rhombohedral Cd$_{2}$Zn$_{3}$S$_{3}$Se$_{2}$ (space group R3m) by HSEsol -> calculated minimum vertical band gap 1.586 eV
monoclinic W$_{3}$S$_{4}$Te$_{2}$ (space group Cm), two-dimensional structure, 1 monolayer by rVV10 -> calculated minimum vertical band gap 1.566 eV
Cs2ThI6, (111) film, about 14 Å thick (on the ordered crystal's own axes), with Br for the outermost I by DFT-PBEsol -> calculated minimum vertical band gap 3.328 eV
BiF2Cl, (001) film, about 14 Å thick (on the ordered crystal's own axes) by DFT-HSE06 -> calculated minimum vertical band gap 4.633 eV
trigonal CsRhSe$_{2}$ (11-20) surface (space group P-3m1), thickness t = 5.8 Å by HISS -> calculated minimum vertical band gap 0.283 eV
orthorhombic GaAlSe$_{3}$ (space group Cmc2$_{1}$) by r2SCAN+D4 -> calculated minimum vertical band gap 2.389 eV
monoclinic Pb$_{4}$SnS$_{2}$Se$_{3}$ (010) surface (space group Cm), thickness t = 4.2 Å by DFT-r2SCAN -> calculated minimum vertical band gap 1.708 eV
tetragonal indium(III) phosphate (100) surface (space group I-4), thickness t = 5.2 Å by DFT-HSE06 -> calculated minimum vertical band gap 4.898 eV
CaBi2O4 (space group R-3m), sheet, 2 layers by DFT-HSE06 -> calculated minimum vertical band gap 3.743 eV
Cs2SrZn2S4 (space group C2/m) by DFT-HSE06 -> calculated minimum vertical band gap 3.375 eV
orthorhombic mercuric selenide (100) surface (space group Pmmn), thickness t = 4.3 Å by HISS+SOC -> calculated minimum vertical band gap 2.394 eV [experiment: bulk HgSe (F-43m): band gap = 0.0 eV (zero-gap material)]
orthorhombic NaBi$_{3}$O$_{4}$Br$_{2}$ (110) surface (space group Amm2), thickness t = 5.9 Å by DFT-HSE06 -> calculated minimum vertical band gap 3.203 eV
monoclinic Lu$_{2}$Zr$_{2}$O$_{7}$ (110) surface (space group C2/m), thickness t = 10.9 Å by DFT-HSE06 -> calculated minimum vertical band gap 5.025 eV
trigonal BeZn$_{2}$Se$_{2}$Te (space group P3m1) by SCAN+rVV10 -> calculated minimum vertical band gap 1.722 eV
trigonal HfSn$_{2}$Se$_{6}$ (space group P-31m), two-dimensional structure, 3 layers thick by DFT (LDA) -> calculated minimum vertical band gap 0.360 eV
rhombohedral CsHSe (11-20) surface (space group R3m), thickness t = 11.2 Å by DFT-HSE06 -> calculated minimum vertical band gap 3.686 eV